Simulation summary

crystal; symmetry; theory; result
MgZn2Te2S; Imm2, orthorhombic; r²SCAN+rVV10; formation enthalpy -0.85 eV atom⁻¹
Cu7Al3; C2/m, monoclinic; DFT-r2SCAN; "shear modulus of elasticity 46 GPa; modulus of elasticity 124 GPa"